First-principles data

Compound; Case; Theory; Remark; Vacuum level difference between the polar faces (positive minus negative) [eV]
freestanding (101)-oriented ZrO2 thin film 8 cation layers thick, cut from the ferroelectric orthorhombic Pca2_1 phase; polar axis c, with 1 × (O replaced by NH) on each face per 37 Å² cell; PBEsol on r2SCAN+rVV10 geometries; "not checked against measurements; it may have no barrier to the lower form; sensitive to the arrangement of H; only metastable"; -1.49